Crystal & Space group & Theory & Elastic stiffness coefficient c11 [GPa] & Elastic stiffness coefficient c12 [GPa] & Elastic stiffness coefficient c13 [GPa] & Elastic stiffness coefficient c33 [GPa] & Elastic stiffness coefficient c44 [GPa] \\
\hline
Fe3Co4 & R-3m & SevenNet-0 (machine-learned potential) & 271.5 & 163.3 & 131.3 & 363.1 & -18.00 \\